First-principles data

[r²SCAN] tetragonal ordered ZnSe₀.₂Te₀.₈ (space group I4̄m2): hole mass (harmonic mean over directions) = 0.251 m_e
[GGA-PBEsol] tetragonal Ge2 Ni2 Pd1 Pt1 (space group P4mm), Si substituting for Ge (next to 4 Ni, 1 Pd and 4 Pt), 1 in 8: density of states within about 0.4 eV of the Fermi level = 0.241 states/eV per atom
[TM] Ga4Al4TeSe7 (space group P3m1), Hg substituting for Ga (site 2 of 4), 1 in 16 (remark: doubtful: it includes the strain energy of another functional's geometry): substitution energy = 1.4 eV
[r2SCAN+D3(BJ)] monoclinic In1 S3 Y1 (space group Cm): volume = 25 Å³ per atom
[SCAN+rVV10] (112̄0) rhombohedral Ca1 Cl1 N1 Sr1 surface (space group R3m), 11.2 Å film: calculated smallest direct gap = 1.411 eV
[HSE12s] tetragonal Au3 Pd1 Zr2 (space group P4mm), neutral interstitial B atom, 24-atom cell: density of states within about 0.4 eV of the Fermi level = 0.320 states/eV per atom
[HISS+SOC] (110) tetragonal Nb1 Ta4 W1 surface (space group P4/mmm), 9.2 Å film: calculated band gap = 0.0 eV
[r²SCAN] TiNb2Ru6Al3 (space group C2/m): lattice constant a = 7.493 Å, lattice constant b = 12.98 Å, lattice constant c = 4.328 Å
[DFT-LDA] Sc4CSe3 (space group Cmmm): energy of formation = -1.6 eV per atom
[r²SCAN] tetragonal In5 Sr1 Y4 (space group P4/mmm): volume = 28 Å³ per atom
[mBJ] orthorhombic Bi1 In1 O4 (space group Cmmm), N substituting for O (next to 2 Bi and 1 In), 1 in 16: net spin moment of the cell = 1 μB, largest spin moment on one atom = 0.686 μB
[r2SCAN+SOC] monoclinic ordered In₀.₅Ga₁.₅NSb (space group C2), Sn substituting for Sb, 12.5% Sn: density of states within about 0.4 eV of the Fermi level = 0.165 states/eV per atom